Computed values

With GGA-PBEsol, we obtain for polar orthorhombic (Pca21) Hf0.75Zr0.25O2 with Ge on 6.25% of the cation sites (at zero stress, one Hf23Zr7Ge2O64 SQS realization, spatially uniform switching, roles of polar and spacer layers exchanged) (remark: not checked against measurements; another path to the same state is lower) a switching barrier of 48.2 meV per formula unit.

Calculations on Pca2₁ HfO2 with 6.25% La on cation sites, compensated by vacancies on 1.56% of O sites (Hf30La2O63 SQS (one configuration), (001) film strained biaxially by +2%, collective polarization reversal, o-t-o path) with HSE06 on r2SCAN+rVV10 geometries (remark: not checked against measurements; the tetragonal structure is no minimum here, so the path may pass by others) yield a switching barrier of 50.3 meV per formula unit.

With r2SCAN+rVV10, we obtain for polar orthorhombic (Pca21) Hf0.5Zr0.5O2 with Sr on 3.12% of the cation sites and compensating vacancies on 1.56% of the O sites ((111) film at +2% biaxial strain, one quasi-random Zr16Hf15SrO63 cell, uniform polarization reversal with the polar and spacer layers swapping roles) (remark: not checked against measurements; another path to the same state is lower) a switching barrier of 70.9 meV per formula unit.

Calculations on Pca2₁ Hf0.25Zr0.75O2 with 6.25% Y on cation sites, compensated by vacancies on 1.56% of O sites (at zero stress, one Zr23Hf7Y2O63 SQS realization, spatially uniform switching, roles of polar and spacer layers exchanged) with HSE06 on r2SCAN+rVV10 geometries (remark: not checked against measurements) yield a switching barrier of 37.0 meV per formula unit.